Computed values

DFT (PBEsol) gives NaLiZnO2 in P3m1, #156 a lowest optical-branch frequency at the BZ center (negative for an imaginary mode) of 145.8 cm⁻¹, a lattice thermal conductivity at 300 K, averaged over x, y and z of 5.279 W/(m K), a lattice contribution to the thermal conductivity normal to the c axis at 300 K of 6.078 W/(m K), a c-axis phonon thermal conductivity κph at T = 300 K of 3.681 W/(m K) and a directionally averaged lattice thermal conductivity at 300 K without isotope scattering of 5.344 W/(m K). DFT (r2SCAN) gives Ba2LuBiO6 in Fm-3m, #225 a ΔEf of -2.7 eV per atom. hybrid DFT (HSE06) predicts that HfTe2 in P63mc, #186 (+2% biaxial strain parallel to (0001)) has a calculated band-gap energy of 0.3 eV. PBEsol+D3(BJ) predicts that MgZnGeSe2S2 in C2 has an E_mix (ref. MgZnGeS4 and MgZnGeSe4, both I-4) of 4.482 meV atom⁻¹. MACE-MPA-0 (machine-learned potential) predicts that ordered NiSn0.5Ge1.5 in Pn-3m, #224 has a B0 of 102 GPa. optB88-vdW gives ordered CrSn1.5Ge0.5 in Amm2, #38 a V/N of 18 A^3/atom. hybrid DFT (HSE06) gives ordered Cs0.5Rb0.5F in P4/mmm, #123 a calculated lowest direct band-gap energy E_dir of 8.214 eV. SevenNet-l3i5 (machine-learned potential) predicts that Sr2CN2F2 in P-3m1, #164 (remark: without LO-TO splitting) has a highest Γ-point phonon frequency of 2135 cm⁻¹. DFT-LDA predicts that Al2PSbO8 in Cmmm, #65 has a V/N of 9 A^3/atom. hybrid DFT (HSE06) predicts that MnAuGa in P63/mmc, #194 has a magnetization M of 1.5 Bohr magnetons per atom. HSE06+BSE predicts that ordered Si0.5Sn0.5O2 in P21/c, #14 has an index of refraction at 589 nm (excitons included) of 1.944. DFT (PBEsol) predicts that cubic CaNbO3 has a Poisson's ratio from the Hill-averaged bulk and shear moduli of 0.347, an aggregate compressional wave velocity VP of 7.672 km s⁻¹, an isotropic aggregate VS of 3.717 km s⁻¹ and a Debye characteristic temperature from elastic data of 534.1 K.